Computed values

| Crystal | System | Theory | Remark | Change in electron barrier height at the top interface relative to the stoichiometric interface [eV] |
|---|---|---|---|---|
| short-circuited Pt(111)/Hf<sub>0.5</sub>Zr<sub>0.5</sub>O<sub>2</sub>(111)/Pt(111) capacitor with the film in the ferroelectric Pca2_1 phase | 6 cation planes thick, ordered alloy, fcc Pt strained to fit the film, abrupt single-domain model, polarization counted from cubic fluorite, with W in place of all the outermost cations and 1 O added for each outermost cation at its top interface, polarized toward the top interface | r²SCAN+rVV10 | not checked against measurements; an electrode reconstructed; the film became distorted at an interface; an electrode reconstructed in the reference capacitor | -0.59 |
| a shorted capacitor of polar (Pca21) Hf0.5Zr0.5O2 (001) between O-ended RuO2(100) electrodes | 8 cation planes thick, ordered alloy, rutile RuO2 strained to fit the film, abrupt single-domain model, polarization counted from cubic fluorite, with 1 O added for each outermost cation at its top interface, polarized away from the top interface | TASK on r²SCAN+rVV10 geometries | not checked against measurements; sensitive to spin; sensitive to spin in the reference capacitor; the reference film became distorted at an interface | 0.22 |